Computed values

Compound & Space group & Case & Method & Remark & Result \\
\hline
CuAlPBr & R3m, no. 160 & - & rev-vdW-DF2 & - & volume 21 Å³/atom \\
Mg4GeSiO8 & P3m1 & neutral O vacancy (site 3 of 4), 28-atom cell & HSE06@PBE & - & calculated widest gap near the Fermi level 4.601 eV; calculated gap between filled and empty levels 4.601 eV \\
Co2PtCu2Al5 & P4mm & - & PBEsol & - & density of states within about 0.4 eV of the Fermi level 0.395 states/eV per atom; spin polarisation near the Fermi level 2.05 %; largest spin moment on one atom 0.408 μB \\
SrCa3Si8 & C222, no. 21 & - & PET-OMAD-S (machine-learned potential) & - & shear modulus (Hill average) 38.83 GPa; Young's modulus (Hill average) 95.92 GPa; highest zone-centre vibration of the computed cell 471.5 cm⁻¹; energy of mixing from SrSi2 and CaSi2 in the I41/amd structure 3.731 meV/atom; Poisson's ratio (Hill average) 0.235; longitudinal speed of sound in a polycrystal 6.196 km/s \\
AuS & P63mc, no. 186 & - & PBEsol & - & lattice constant a 3.838 Å; lattice constant c 6.786 Å; density 8.784 g/cm³; mean distance to the nearest neighbour 2.364 Å; shortest distance between two atoms 2.364 Å \\
In2AlPSb2 & Imm2 & (010) surface, 6.6 Å film & PBEsol & - & surface energy 0.6 J/m2 \\
InGa4N5 & I-4, no. 82 & neutral helium interstitial, 30-atom cell, from the pure elements & WC & doubtful: it includes the strain energy of another functional's geometry & defect formation energy 2.1 eV \\
2H-GaSb(10-10) & - & 14.9 Å film & PBEsol & - & mean distance to the nearest neighbour 2.624 Å; distance between the film's outermost nuclei 13.02 Å; shortest distance between two atoms 2.572 Å \\
Ni2GeSi(110) & Pmm2, no. 25 & 4.6 Å film & PET-OMat-S (machine-learned potential) & - & surface energy 0.8 J/m2 \\
Zr2VZn3 & R-3m, no. 166 & - & PET-OMat-S (machine-learned potential) & - & shear modulus (Hill average) 38.50 GPa; Young's modulus (Hill average) 102.0 GPa; highest zone-centre vibration of the computed cell 287.5 cm⁻¹; energy of mixing from ZrV2 and ZrZn2 in the Fd-3m structure 55.67 meV/atom; Poisson's ratio (Hill average) 0.325; longitudinal speed of sound in a polycrystal 4.603 km/s \\
InAlN2 & P3m1, no. 156 & - & TPSS & - & mean electron mass 0.13 m_e \\
YScGeSiO7 & P1, no. 1 & - & r2SCAN & - & energy of formation -3.1 eV/atom \\
Al4N3F3 & C2 & (100) surface, 4.1 Å film & PBE0@PBE & - & calculated smallest direct gap 2.552 eV \\
CrI2Cl & - & 2D form & r2SCAN & - & largest spin moment on one atom 2.917 μB \\
IrCuAl4(100) & I422, no. 97 & 9.1 Å film & SevenNet-0 (machine-learned potential) & - & surface energy 1.2 J/m2 \\
Ca3NP & Pnma, no. 62 & - & mBJ & - & calculated band gap 2.0 eV \\